Computed values

BaCaMg (C2/m, #12)
functional: r²SCAN
a-axis length: 12.24 angstrom
b lattice parameter: 7.108 angstrom
c-axis length: 7.489 angstrom

Ta3V2C5 (I4/mmm, #139), (110)-oriented surface, 4.3-Å-thick slab
functional: r²SCAN
γ_surf: 1.72 J/m²

Y2HfP3 (C2/m, #12)
functional: BEEF-vdW
cell volume per atom: 20.9 Å3/atom

MgNiN (P4/mmm, #123), (110)-oriented surface, 11.0-Å-thick slab
functional: HSE
remark: doubtful
maximum local spin moment: 0.878 μ_B

Sr2CaPt4Ga3 (P-4m2, #115), neutral missing Sr atom (v(Sr)), 30 atoms per supercell
functional: r²SCAN+SOC
electronic density of states near the Fermi level (within about 0.4 eV): 0.438 states/eV per atom

WMoIrRh (Pmmm, #47), neutral missing W atom (v(W)), pure-element reservoirs, 32-atom supercell
functional: r²SCAN+SOC
formation energy: 3.01 eV

CrGa4 (R-3m, #166), substitutional Co on the Cr site (Co(Cr)), on 1 of 5 sublattice sites
functional: HSE
ΔE_sub: -0.11 eV

ordered Sn0.0625Ge0.0625Si0.875 (R3m, #160), neutral missing Si atom (v(Si)) (site 9 of 14), pure-element reservoirs, 48-atom supercell
functional: r²SCAN
remark: doubtful
formation energy: 3.84 eV

LaIrNi2 (R3m), Mn substituting for Ir, 1 in 8
functional: r²SCAN
a-axis length: 4.224 angstrom
c-axis length: 14.61 angstrom
mean dopant-site bond length (CN = 7): 2.521 angstrom
volume change per atom: -0.214 %

Ru4RhNi (P3m1, #156)
functional: PET-OMat-S (machine-learned potential)
G_Hill: 135.2 GPa
Hill-averaged Young's modulus: 347.2 GPa
second-order elastic constant C11: 469.6 GPa
second-order elastic constant C12: 171.4 GPa
second-order elastic constant C13: 159.5 GPa
second-order elastic constant C33: 492.6 GPa

Cu2RhSe4 (P2/m, #10), (001)-oriented surface, 11.4-Å-thick slab
functional: r²SCAN
electronic density of states near the Fermi level (within about 0.2 eV): 0.396 states/eV per atom

Ga2Al2NP3 (R3m), neutral N vacancy, 32-atom cell
functional: r²SCAN
remark: doubtful: a label or description may not fit the structure that was computed
average nearest-neighbor outward relaxation at the defect site: -0.310 angstrom

Hf3ZrC3N (Cm, #8)
functional: r²SCAN+SOC
electronic density of states near the Fermi level (within about 0.4 eV): 0.153 states/eV per atom

ordered Hf0.25Zr0.5Ti0.25N (C2/m, #12), neutral missing Ti atom (v(Ti)), pure-element reservoirs, 32-atom supercell
functional: optPBE-vdW
remark: doubtful: it includes the strain energy of another functional's geometry
formation energy: 2.40 eV

Hg3S2F2 (I213, #199), substitutional O on the F site (O(F)), doped with 25% oxygen
functional: r²SCAN
cell spin magnetic moment: 1 μ_B
maximum local spin moment: 0.631 μ_B

Ga3Al3PAs5 (Pmm2, #25), neutral missing Ga atom (v(Ga)) (next to 3 As and 1 P), pure-element reservoirs, 24-atom supercell
functional: r²SCAN
remark: doubtful
formation energy: 4.17 eV

alpha-diplatinum silicide
functional: HSE
electronic density of states near the Fermi level (within about 0.4 eV): 0.211 states/eV per atom

Ni5Al (P-62m, #189), (10-10)-oriented surface, 7.4-Å-thick slab
functional: r²SCAN+rVV10
workfunction: 4.40 eV

TaTe4 (tantalum tetratelluride) (P4/mcc, #124)
functional: optB86b-vdW
ΔHf: -0.24 eV/atom

CaPdBi (Pnma, #62), (100)-oriented surface, 7.4-Å-thick slab
functional: r²SCAN
mean nearest-neighbour (NN) spacing: 2.762 angstrom
slab thickness between the outermost nuclei: 7.141 angstrom
shortest nearest-neighbor distance: 2.709 angstrom

NaPoSe2 (I41/amd, #141)
functional: PET-MAD-S 1.6 (machine-learned potential)
ΔHf: -0.63 eV/atom

NbTi5O12 (C2/m, #12), neutral missing Ti atom (v(Ti)) (site 2 of 3), 36 atoms per supercell
functional: r²SCAN+D3(BJ)
electronic density of states near the Fermi level (within about 0.4 eV): 0.376 states/eV per atom

Al4As3Sb (I-42m), Sn substituting for Sb, 1 in 4
functional: GGA-PBEsol
remark: doubtful
cell spin magnetic moment: 0.259 μ_B
maximum local spin moment: 0.065 μ_B

Mo2PtPd6 (C2/m, #12)
functional: PET-OMat-S (machine-learned potential)
G_Hill: 80.73 GPa
Hill-averaged Young's modulus: 212.8 GPa
νH: 0.318
polycrystalline longitudinal sound velocity: 4.936 km s⁻¹
transverse acoustic velocity vT in polycrystalline form: 2.551 km s⁻¹
Debye characteristic temperature from elastic data: 342.9 K

Hf3PdNiAuAl3 (P3, #143), neutral missing Hf atom (v(Hf)), 27 atoms per supercell
functional: GGA-PBEsol
electronic density of states near the Fermi level (within about 0.4 eV): 0.585 states/eV per atom

Sc2MoO6 (P42/mnm, #136), (001)-oriented surface, 13.9-Å-thick slab
functional: HSE
γ_surf: 1.39 J/m²

PdAuAg4 (C2/m, #12), (100)-oriented surface, 4.3-Å-thick slab
functional: AM05
remark: doubtful: it includes the strain energy of another functional's geometry
γ_surf: 1.30 J/m²

Y2GeO5 (yttrium oxyorthogermanate) (C2/c, #15), substitutional Si on the O site (Si(O)) (site 5 of 5), on 1 of 20 sublattice sites
functional: HSE
a-axis length: 14.80 angstrom
b lattice parameter: 6.875 angstrom
c-axis length: 10.73 angstrom
⟨dNN⟩ at the dopant site: 1.814 angstrom
volume change per atom: 1.700 %

RbMgCrBr6 (P312, #149), (11-20)-oriented surface, 6.6-Å-thick slab
functional: r²SCAN+rVV10
electron affinity χ: 5.65 eV

Ta6Cr5Mn (Immm), (001) surface, 6.5 Å film
functional: HSE
calculated VBM–CBM gap: 0.00 eV

Ag5Al (P-62m), (10-10) surface, 17.1 Å film
functional: r²SCAN
γ_surf: 1.08 J/m²

Zr2Ta2WC5 (C2/m), (100) surface, 13.8 Å film
functional: GGA-PBEsol
γ_surf: 3.52 J/m²